First-principles data

With MACE-MPA-0 (machine-learned potential), we obtain for tetragonal TiRhCoAl [#99] an elastic stiffness coefficient c44 of 92.17 GPa, an isotropic Poisson ratio (VRH) of 0.322, an aggregate compressional wave velocity V_P of 6.309 km s⁻¹, a polycrystalline transverse sound velocity of 3.234 km s⁻¹ and a Debye temperature derived from elastic moduli of 454.2 K.
With MACE-MPA-0 (machine-learned potential), we obtain for Cd4HgS2Te3 [Cm] (-1% biaxial strain in the (100) plane) an energy difference ΔE with respect to the unstrained lattice of 1.176 meV/atom and an average in-plane stress (tensile positive) of -0.585 GPa.
With PBEsol+D4, we obtain for trigonal Te [P3121] (-3% uniaxial strain along [1-100]) an energy difference ΔE with respect to the unstrained lattice of 3.342 meV/atom and a uniaxial stress (+ tensile, − compressive) of -1.164 GPa.
Calculations on TiNbO4 [P-4m2] with DFT-LDA yield a magnetic moment per atom of 0.11 μB/atom.
Calculations on monoclinic Ge5Si11 [#6] with r2SCAN meta-GGA yield a volume per atom of 20.9 A^3/atom.
Calculations on corundum-type Mn2O3 with DFT (PBE) (remark: not the ground state; doubtful: it includes the strain energy of another functional's geometry) yield an E_f of -1.67 eV atom⁻¹. In the lab, Mn2O3 (phase not stated) shows a formation enthalpy of -959 kJ/mol (298 K).
Calculations on tetragonal Cs2PbSnF6 [#123] with DFT-LDA yield an electron effective mass m* of 0.38 m0.
Calculations on Pb2TiSnO6 [P4/mmm] with revTPSS yield a calculated band gap of 2.25 eV.
With r2SCAN meta-GGA, we obtain for Ta2W3Ge2Si8 [Fmm2] (+2% biaxial strain in the (001) plane) a density of electronic states g(E) within roughly 0.4 eV on either side of the Fermi level of 0.240 states/eV per atom, an energy difference ΔE with respect to the unstrained lattice of 15.53 meV/atom and an average in-plane stress (tensile positive) of 8.504 GPa.
Calculations on a sheet of Al2TeSe with DFT (PBEsol) (remark: doubtful) yield an ionization energy of 5.35 eV.
With DFT (PBEsol), we obtain for Hf5WCN5 [P3m1] (at 8 GPa) a density of electronic states g(E) within roughly 0.4 eV on either side of the Fermi level of 0.333 states/eV per atom.
Calculations on hexagonal WMoSe4 [#187] (+1.5% biaxial strain in the (0001) plane, other dimensions held) with GFN1-xTB (tight binding) yield a hole effective mass m_h* harmonically averaged over directions of 0.635 m0, an energy difference ΔE with respect to the unstrained lattice of 4.754 meV/atom and an average in-plane stress (tensile positive) of 2.546 GPa.
Calculations on tetragonal In2AsP [#115] with PET-OMAD-S (machine-learned potential) yield a lowest ω_opt(Γ) (< 0 if imaginary) of 57.82 1/cm.
Calculations on wurtzite MgO [#186] (+5.4% shear strain between [1-100] and [0001]) with rigid-ion Morse (force field) yield an energy difference ΔE with respect to the unstrained lattice of 4.468 meV/atom and a shear stress of 2.198 GPa.
Calculations on rhombohedral VCoNiSi3 [#160] (+2.4% uniaxial strain along [0001]) with PET-OMat-S (machine-learned potential) yield a volume per atom of 13.3 A^3/atom.
Calculations on cubic CaMgFeH6 [#216] (+0.75% biaxial strain in the (110) plane) with HSEsol yield a calculated band gap of 3.90 eV.
With DFT (PBEsol), we obtain for orthorhombic AgLiS [#63] a calculated minimum direct band gap of 1.889 eV.
Calculations on tetragonal NaBiF2Br2 [#99] (+1% biaxial strain in the (001) plane) with DFT (PBEsol) (remark: without LO-TO splitting) yield a maximum zone-center phonon frequency (no LO-TO splitting) of 283 1/cm.
With LDA+SOC, we obtain for tetragonal WPt3 [#139] (-2.25% biaxial strain in the (001) plane) a density of electronic states g(E) within roughly 0.2 eV on either side of the Fermi level of 0.632 states/eV per atom and an average Fermi velocity of 4.544 10⁵ m/s.
Calculations on MgGeNP [P3m1] with DFT (PBEsol) yield a density ρ of 3.522 g/cm³, an average nearest-neighbor distance of 2.018 Å, a lattice constant a of 3.557 Å, a cell length c of 6.105 Å and a mean P-site bond distance (CN = 3) of 2.334 Å.
With PET-MAD-S 1.6 (machine-learned potential), we obtain for K2CuBiBr6 [Fm-3m] (at 4 GPa) (remark: without LO-TO splitting) a maximum zone-center phonon frequency (no LO-TO splitting) of 231 1/cm.
With DFT-LDA, we obtain for D03 Fe3Al (at 12 GPa) a magnetic moment per atom of 1.16 μB/atom. Experiment gives Fe3Al (Fm-3m) at ambient pressure a saturation moment per atom of 1.3 μB.
Calculations on trigonal B3N2As [#156] (on the lattice of B3N2P) with DFT-LDA yield a density of electronic states g(E) within roughly 0.2 eV on either side of the Fermi level of 0.094 states/eV per atom.
With r2SCAN+D3(BJ), we obtain for tetragonal ZnSnO2 [#99] (at 2 GPa) a lattice constant a of 3.808 Å, a cell length c of 4.302 Å, a density ρ of 5.752 g/cm³, an average nearest-neighbor distance of 2.044 Å and a mean Zn-site bond distance (CN = 4) of 1.994 Å.
With DFT (PBE), we obtain for orthorhombic Fe5Pt3 [#65] a volume per atom of 13.5 A^3/atom.
Calculations on trigonal HfSnSSe3 [#156] (at 4.5 GPa) with DFT-LDA yield a volume per atom of 21.1 A^3/atom.
Calculations on orthorhombic FePtPdNi [#47] with DFT (PBE) yield a volume per atom of 13.6 A^3/atom.
Calculations on monoclinic TiV3O8 [#10] (at 10 GPa) with DFT (PBEsol) yield a density of electronic states g(E) within roughly 0.4 eV on either side of the Fermi level of 0.465 states/eV per atom, a spin polarisation near the Fermi level of 72.69 % and a max. atomic spin moment m_s of 1.085 Bohr magnetons.
Calculations on tetragonal NaAgSe [#129] (+0.75% biaxial strain in the (001) plane) with PBE+D3(BJ) yield a volume per atom of 21.1 A^3/atom.
With LDA (VWN), we obtain for SnSi2CGe2 [P3m1] (at 8 GPa) a calculated band gap of 0.00 eV.
Calculations on hexagonal Pd3Ni3GeSi2 [#174] (at 12 GPa) with DFT (PBEsol) yield a volume per atom of 12.0 A^3/atom.
Calculations on Si5C4Ge [Imm2] (-1% uniaxial strain along [010]) with DFT (PBEsol) yield a volume per atom of 11.9 A^3/atom.